Calculated properties

Task: estimate the r2SCAN+D3(BJ) result for a two-dimensional (2D) nanosheet of TaSn<sub>2</sub>S<sub>6</sub> (space group C2/m) (2 layers).
Answer: cleaving energy 0.3 J/m2

Task: estimate the PBEsol result for V<sub>Y</sub><sup>×</sup> in YZrPSe (space group R3m) (28-atom cell, from the pure elements).
Answer: E<sub>f</sub> 3.2 eV

Task: estimate the TASK result for the (1 0 0) surface of ZrSbSe (space group Immm) (3.8 Å film).
Answer: mean density of states in a window of roughly ±0.2 eV centred on E<sub>F</sub> 0.104 states/eV per atom

Task: estimate the vdW-DF-cx result for Zn<sub>Ga</sub><sup>×</sup> (10-fold site) in Zn<sub>7</sub>Ga<sub>3</sub> (space group P-1) (30-atom cell).
Answer: mean density of states in a window of roughly ±0.4 eV centred on E<sub>F</sub> 0.256 states/eV per atom

Task: estimate the MS-B86bl result for the (100) surface of Y3BiTe2 (space group C2/m) (12.3 Å film).
Answer: mean density of states in a window of roughly ±0.2 eV centred on E<sub>F</sub> 0.517 states/eV per atom

Q: What does PBEsol give for the (110) surface of TiPtGe2 (space group Pmc21) (8.9 Å film) (remark: doubtful: the cells may differ in a second way, such as a distortion that only some of them made, so their differences needn't come from the stated change)?
A: The work function Φ is 4.4 eV.

Q: What does PBEsol+DMFT give for a two-dimensional (2D) nanosheet of NbMn<sub>2</sub>S<sub>6</sub> (space group C2/m) (1 layer)?
A: The maximum long-time d-shell magnetic moment in the paramagnetic phase is 2.730 Bohr magnetons and the largest equal-time local magnetic moment of any d shell is 3.047 Bohr magnetons.

Q: What does r2SCAN give for N<sub>O</sub> in HfGeO<sub>4</sub> (space group C2/c) (1 in 16)?
A: The total magnetization of the cell is 1 Bohr magnetons and the largest atomic spin magnetic moment is 0.574 Bohr magnetons.

Q: What does r2SCAN give for In<sub>Ti</sub> in Ti<sub>2</sub>Ag (space group I4/mmm) (1 in 18)?
A: The cell parameter a is 2.941 angstrom, the c-axis lattice parameter is 11.95 angstrom, the average distance from the impurity site to the 12 nearest atoms is 2.914 angstrom and the change in average atomic volume is 0.816 %.

Task: estimate the LDA result for a (110)-oriented film of ZrAg<sub>4</sub> (about 14 Å thick ({210} on the underlying cubic axes), with Au for the outermost Ag).
Answer: mean density of states in a window of roughly ±0.2 eV centred on E<sub>F</sub> 0.433 states/eV per atom

Q: What does r2SCAN+rVV10 give for Sr<sub>3</sub>Ga<sub>3</sub>Si<sub>2</sub>SbO<sub>14</sub> (space group P321)?
A: The calculated width of the largest electronic gap close to E<sub>F</sub> is 4.403 eV and the calculated E<sub>LUMO</sub> − E<sub>HOMO</sub> is 4.403 eV.

Task: estimate the HSEsol result for the (0 0 1) surface of W<sub>2</sub>Cr (space group I4/mmm) (13.7 Å film).
Answer: mean density of states in a window of roughly ±0.2 eV centred on E<sub>F</sub> 0.627 states/eV per atom

Task: estimate the SCAN+rVV10 result for a neutral Mo vacancy in NbW3Mo2 (space group P4/mmm) (24-atom cell, from the pure elements) (remark: doubtful: it includes the strain energy of another functional's geometry).
Answer: E<sub>f</sub> 3.9 eV

Q: What does PBEsol give for Mg<sub>3</sub>HfZr<sub>2</sub>N<sub>6</sub> (space group C2/m)?
A: The mean clamped-ion dielectric constant is 8.567 and the n<sub>∞</sub> (orientational average) is 2.927.

Task: estimate the r2SCAN+rVV10 result for Sr<sub>3</sub>Fe<sub>2</sub>CoO<sub>9</sub> (space group P-3m1).
Answer: mean density of states in a window of roughly ±0.4 eV centred on E<sub>F</sub> 0.245 states/eV per atom, degree of spin polarisation around E<sub>F</sub> -33.77 % and largest atomic spin magnetic moment 3.039 Bohr magnetons

Q: What does r2SCAN-L give for Pd<sub>3</sub>Au<sub>3</sub>Ag<sub>3</sub>In<sub>4</sub>Sn<sub>2</sub> (space group R3)?
A: The mean density of states in a window of roughly ±0.4 eV centred on E<sub>F</sub> is 0.331 states/eV per atom.

Q: What does PBEsol give for TiNb5Co4Ni2 (space group Imm2)?
A: The E<sub>f</sub> is -0.2 eV/atom.

Q: What does PBEsol give for the (11-20) surface of Ti4SnC2P (space group P-6m2) (7.9 Å film)?
A: The mean density of states in a window of roughly ±0.2 eV centred on E<sub>F</sub> is 0.475 states/eV per atom.

Q: What does mBEEF give for Al<sub>Ga</sub><sup>×</sup> (site 3 of 4) in Ga<sub>2</sub>AlN<sub>2</sub>As (space group Pm) (24-atom cell, from the pure elements) (remark: doubtful: it includes the strain energy of another functional's geometry)?
A: The E<sub>f</sub> is -1.2 eV.

Task: estimate the r2SCAN+D3(BJ) result for a sheet of TaBSe (space group R-3m) (1 layer).
Answer: mean density of states in a window of roughly ±0.2 eV centred on E<sub>F</sub> 0.181 states/eV per atom

Q: What does r2SCAN give for Y<sub>2</sub>NiP (space group Amm2)?
A: The mean density of states in a window of roughly ±0.2 eV centred on E<sub>F</sub> is 0.687 states/eV per atom and the mean carrier speed at the Fermi energy is 2.645 10⁵ m/s.

Task: estimate the LDA result for Pd<sub>Ag</sub> in NiAgCu<sub>2</sub>In<sub>2</sub> (space group P3m1) (1 in 6) (remark: doubtful: it includes the strain energy of another functional's geometry).
Answer: substitution energy -0.7 eV

Task: estimate the TPSS result for Sn<sub>Sb</sub> in Ca<sub>3</sub>SbBr<sub>3</sub> (space group Pm-3m) (1 in 4) (remark: doubtful: it includes the strain energy of another functional's geometry).
Answer: substitution energy 2.2 eV

Task: estimate the PBEsol result for the (1 1 0) surface of Pb<sub>5</sub>S<sub>3</sub>Se<sub>2</sub> (space group I4/mmm) (6.0 Å film).
Answer: electron affinity 3.0 eV

Task: estimate the r2SCAN+D3(BJ)+SOC result for a two-dimensional (2D) nanosheet of HgTeCl (space group P-1) (2 layers).
Answer: ionisation energy 5.5 eV

Task: estimate the HSE06 result for Ag<sub>Ta</sub> (13-fold site) in Ta<sub>2</sub>Se (space group P4/nmm) (1 in 16).
Answer: mean density of states in a window of roughly ±0.4 eV centred on E<sub>F</sub> 0.354 states/eV per atom

Task: estimate the r2SCAN result for Ni2AgCuAl6 (space group P3m1).
Answer: mean density of states in a window of roughly ±0.4 eV centred on E<sub>F</sub> 0.195 states/eV per atom

Q: What does r2SCAN give for CsRbScAgF<sub>6</sub> (space group R3)?
A: The atomic volume is 18 A^3/atom.

Task: estimate the r2SCAN+rVV10 result for a neutral Pd interstitial in La2Pd3NiGa2 (space group P3m1) (32-atom cell, from the pure elements) (remark: doubtful: a label or description may not fit the structure that was computed).
Answer: E<sub>f</sub> -0.4 eV

Task: estimate the PBEsol result for F<sub>O</sub> (site 2 of 3) in Ba<sub>2</sub>Ir<sub>3</sub>O<sub>8</sub> (space group C2/m) (1 in 16).
Answer: substitution energy -0.4 eV

Q: What does PBEsol give for the (11-20) surface of PbSnSSe (space group R3m) (6.3 Å film) (remark: doubtful: the cells may differ in a second way, such as a distortion that only some of them made, so their differences needn't come from the stated change)?
A: The calculated VBM–CBM gap is 0.3 eV.

Q: What does r2SCAN give for the (1 0 0) surface of Pb<sub>2</sub>SnSSe<sub>2</sub> (space group Imm2) (8.4 Å film)?
A: The electron affinity is 3.4 eV.